First-principles data

When the O vacancy (VO) in hexagonal La$_2$O$_3$ (P$\bar{3}$m1, no. 164) (charge -1, spin 1/2, on the O site with 6 La at a mean 2.73 Å, about C3v symmetry, nucleus: La with 6 O at 2.37 to 2.85 Å, 3.72 Å from the atom with the most spin, mean of 3 alike) is calculated with DD-PBE0 on HSE06 geometries (remark: hardly checked against measurements for such a metal; this charge is never the stable one; the defect's images may have set the spin's place; the orbital term is left out, and may be large; the isotropic part lacks core polarization), the isotropic hyperfine constant a$_{iso}$ of ¹³⁹La is 12.2 MHz and the anisotropic HF constant b of ¹³⁹La (defined by A∥ = a + 2b) is 6.14 MHz.